LDA run on orthorhombic CaGeO3 perovskite, point defect As_O (5-fold site), 1 in 24 finished: net magnetic moment of the simulation cell (spin only) = 1 μB, max. atomic spin moment ms = 0.693 μB
HSE06 run on Rh5PtNi2 [I4/mmm], neutral Ni vacancy, 32-atom cell (remark: doubtful: the run may have ended in a false, metastable or unconverged electronic or spin state) finished: net magnetic moment of the simulation cell (spin only) = 19.8 μB, max. atomic spin moment ms = 1.371 μB
MGGAC run on SrCa3O4 [Pm-3m], Na substituting for Sr, 1 in 4 finished: net magnetic moment of the simulation cell (spin only) = 1.035 μB, max. atomic spin moment ms = 0.094 μB
r2SCAN run on ordered W0.25Mo0.75STe [P-6m2], point defect Bi_S (next to 3 Mo), 1 in 16 (remark: doubtful) finished: net magnetic moment of the simulation cell (spin only) = 0.217 μB, max. atomic spin moment ms = 0.045 μB
r2SCAN run on magnesium titanium oxide MgTi2O5 [C2/c], point defect Bi_Ti, 1 in 12 finished: net magnetic moment of the simulation cell (spin only) = 1 μB, max. atomic spin moment ms = 0.158 μB
HSE03 run on CrNbCN [R3m], point defect N_C (q = 0), 28-atom cell finished: net magnetic moment of the simulation cell (spin only) = 13.15 μB, max. atomic spin moment ms = 2.447 μB
LDA run on Mg2ScSbO6 [R3], point defect Vac_Sc (q = 0), 40-atom cell finished: net magnetic moment of the simulation cell (spin only) = 2.999 μB, max. atomic spin moment ms = 0.492 μB
PBEsol run on rock-salt PbTe, point defect Gd_Pb, 1 in 16 (remark: doubtful) finished: net magnetic moment of the simulation cell (spin only) = 7 μB, max. atomic spin moment ms = 6.847 μB
PBEsol run on copper mercury tin telluride Cu2HgSnTe4 [I-42m], vanadium atom occupying a Sn lattice site, 1 in 4 (remark: doubtful: the moment doesn't fit the electron count, so bands are partly filled on this k-mesh) finished: net magnetic moment of the simulation cell (spin only) = 0.898 μB, max. atomic spin moment ms = 1.399 μB
PBEsol run on zirconium manganese sulfide Zr6MnS2 [P31m], point defect Ar_i (q = 0), 27-atom cell (remark: doubtful) finished: net magnetic moment of the simulation cell (spin only) = 0.000 μB
r2SCAN run on barium yttrium oxide Ba3Y4O9 [R3], point defect Eu_Y (site 2 of 4), 1 in 8 finished: net magnetic moment of the simulation cell (spin only) = 6 μB, max. atomic spin moment ms = 6.047 μB
r2SCAN run on vanadium cadmium bromide V2CdBr6, point defect Va_Br (q = 0) (next to 1 Cd and 2 V) in a sheet, 27-atom cell (remark: not the ground state) finished: net magnetic moment of the simulation cell (spin only) = 17 μB, max. atomic spin moment ms = 2.661 μB
r²SCAN+D3(BJ) run on strontium aluminum niobium oxide Sr2AlNbO6 [Fm-3m], point defect P_O, 1 in 24 finished: net magnetic moment of the simulation cell (spin only) = 1 μB, max. atomic spin moment ms = 0.351 μB
OFR2 run on nickel rhodium fluoride NiRhF6 [R-3], point defect F_i (q = 0), 32-atom cell finished: net magnetic moment of the simulation cell (spin only) = 11 μB, max. atomic spin moment ms = 1.733 μB
rVV10 run on ordered W0.25Mo0.75S0.25Se1.75 [P3m1], vanadium atom occupying a Mo lattice site (site 1 of 3), 1 in 12 (remark: doubtful: the moment doesn't fit the electron count, so bands are partly filled on this k-mesh) finished: net magnetic moment of the simulation cell (spin only) = 0.750 μB, max. atomic spin moment ms = 0.299 μB
vdW-DF2 run on triclinic La2W2O9, point defect Sc_W (5-fold site), 1 in 4 finished: net magnetic moment of the simulation cell (spin only) = 3 μB, max. atomic spin moment ms = 0.705 μB